Y4Se3SCl4 in Fmm2, +0.75% shear strain between [100] and [001]; PET-MAD-S 1.6+D3(BJ) (machine-learned potential); lowest optical phonon frequency at Γ (imaginary shown as negative): 61.77 1/cm
antifluorite dicalcium germanide; r2SCAN meta-GGA; lowest optical phonon frequency at Γ (imaginary shown as negative): 164.4 1/cm; direction-averaged lattice contribution to the thermal conductivity at 300 K: 6.475 W/(m·K); mean phonon thermal conductivity κph at 300 K, excluding phonon-isotope scattering: 6.734 W/(m·K)
cubic In₂Co₆CN in #225; MACE-MPA-0 (machine-learned potential); B0: 191 GPa
tetragonal lead(IV) sulfide in #140, uniaxially strained by +3.6% along [100], zero transverse strain; PET-OMAD-S (machine-learned potential); E_strained − E_unstrained: 7.037 meV per atom; stress along the uniaxial loading direction (positive for tension): 2.615 GPa
orthorhombic Mg₅S₂Se₃ in #44; r2SCAN meta-GGA; lowest optical phonon frequency at Γ (imaginary shown as negative): 56.28 1/cm
tetragonal ZrHfSi₂O₈ in #82, biaxially strained by -1.2% in the (001) plane; PET-OMat-S (machine-learned potential); average volume per atom: 9.8 Å³ per atom
trigonal HfBaSb₂O₈ in #164; PBEsol+D3(BJ); C33: 101.3 GPa; C44: 16.27 GPa; polycrystalline Poisson's ratio ν (Hill average): 0.349; longitudinal wave velocity of the polycrystalline aggregate: 4.176 km/s; transverse elastic wave velocity in the polycrystal: 2.009 km/s; elastic Debye temperature θD: 260.1 K
tetragonal Sn₂Ni₅Au in #139; r2SCAN meta-GGA; intrinsic resistivity at 300 K: 22.5 uOhm cm
trigonal PtTeSe in #156; GGA-PBEsol (remark: doubtful: it relaxed to a cell whose proportions differ from the given one's by over 8%); mean density of states in a window of roughly ±0.2 eV centred on EF: 0.347 states/eV per atom; average Fermi velocity: 5.217 10⁵ m/s; direction-averaged Drude plasma frequency: 3.970 eV; ħω_p,ab: 4.109 eV; intraband plasma frequency ωp (E ∥ c): 3.674 eV; direction-averaged ρλ: 20.11 10⁻¹⁶ Ω m²
orthorhombic Mo₃ReV₄ in #69; r2SCAN+rVV10; theoretical bandgap energy: 0.00 eV
tetragonal B₄P₂AsSb in #115; GFN1-xTB (tight binding); B0: 148 GPa
triclinic GaCl₂I in #2, under 0.5 GPa; rVV10; lowest optical phonon frequency at Γ (imaginary shown as negative): 37.08 1/cm